DFT results

Crystal; Symmetry; Method; Result
TiP; P6_3/mmc; DFT (r2SCAN); "3d orbital population per Ti atom (occupied states) 3.0; band center ε_3d − EF of occupied Ti states -2.74 eV; 3p orbital population per P atom (occupied states) 3.8; band center ε_3p − EF of occupied P states -3.86 eV"
SrCa3Rh8; R3m; DFT (r2SCAN); "4d orbital population per Rh atom (occupied states) 8.5; band center ε_4d − EF of occupied Rh states -2.16 eV"
SrGa3Sn; Imm2; DFT (r2SCAN); "4s orbital population per Ga atom (occupied states) 1.2; band center ε_4s − EF of occupied Ga states -6.41 eV; 4p orbital population per Ga atom (occupied states) 2.2; band center ε_4p − EF of occupied Ga states -3.59 eV; 5s orbital population per Sn atom (occupied states) 1.3; band center ε_5s − EF of occupied Sn states -7.95 eV"
La3ZnAl2; P4/mmm; DFT (r2SCAN); "3p orbital population per Al atom (occupied states) 1.9; band center ε_3p − EF of occupied Al states -1.36 eV"